Calculated properties

cubic CdLa₃O in Pm-3m, cubic, -1% uniaxial strain along [110] by OFR2 (remark: doubtful) -> electronic density of states near the Fermi level (within about 0.2 eV) 0.651 states/eV per atom
cubic TiV₂Cu in F-43m, cubic by DFT-HSE06 -> electronic density of states near the Fermi level (within about 0.2 eV) 0.800 states/eV per atom, Fermi-surface average of v_F 3.179 10⁵ m/s
cubic Y₂RhPd in Fm-3m, cubic by HSEsol -> electronic density of states near the Fermi level (within about 0.2 eV) 0.429 states/eV per atom, Fermi-surface average of v_F 7.864 10⁵ m/s
orthorhombic Pt₄AgTiCu₄ in Pmmm, orthorhombic, -3% biaxial strain in the (100) plane by DFT (LDA) -> electronic density of states near the Fermi level (within about 0.2 eV) 0.453 states/eV per atom
rhombohedral Nb₃C₂ in R3m, rhombohedral, on the lattice of Zr3C2 by HISS -> electronic density of states near the Fermi level (within about 0.2 eV) 0.430 states/eV per atom
trigonal ZrAg₅O₃ in P31m, trigonal by vdW-DF -> electronic density of states near the Fermi level (within about 0.2 eV) 0.160 states/eV per atom
tetragonal Zn₂SnPbSb₄ in I-4, tetragonal by optB86b-vdW -> electronic density of states near the Fermi level (within about 0.2 eV) 0.091 states/eV per atom
fluorite-type AuIn₂ by DFT-r2SCAN -> electronic density of states near the Fermi level (within about 0.2 eV) 0.330 states/eV per atom, Fermi-surface average of v_F 12.17 10⁵ m/s